Computed values

1. Mn3Pd9B5 [P-62m, #189]: PBE net spin moment 0.24 μB/atom
2. NiPd [P-6m2, #187]: revTPSS net spin moment 0.54 μB/atom
3. hexagonal yttrium orthoferrite [P63/mmc, #194]: SCAN (remark: not the ground state) net spin moment 1.00 μB/atom
4. CsNiBO3 [P212121, #19]: r2SCAN net spin moment 0.00 μB/atom
5. Mn3Co6Ga2Sn [P-3m1], -3.6% uniaxial strain along [0001]: PBE net spin moment 1.10 μB/atom
6. MnTe [Fm-3m]: r2SCAN net spin moment 2.49 μB/atom
7. copper cobalt tin selenide [Fmm2, #42], +1.5% shear strain between [100] and [010]: WC net spin moment 0.00 μB/atom
8. CrSn2 [Fddd, #70]: PBEsol (remark: not the ground state) net spin moment 0.50 μB/atom
9. Sr3NiVO7 [I4mm, #107]: PBE+U net spin moment 0.08 μB/atom
10. MnS [P63/mmc]: PBE net spin moment 0.00 μB/atom
11. AgFeHf2F11 [C2/m, #12]: r2SCAN net spin moment 0.27 μB/atom
12. RuCo [Pm-3m, #221]: RPBE net spin moment 0.81 μB/atom